Al₂GeSiO₇ (space group Cm, monoclinic) | MACE-MPA-0 (machine-learned potential) | bulk modulus B: 161 GPa
SnGe2SiO8 (space group C2) | rigid-ion Morse (force field) | bulk modulus B: 8 GPa
NaBiO₃ (sodium bismuthate(V)) (space group R3c, rhombohedral) | PBEsol | bulk modulus B: 100 GPa
NiCuAl2 (space group R3m) | EAM (force field) (remark: doubtful: it relaxed to a cell whose proportions differ from the given one's by over 8%) | bulk modulus B: 81 GPa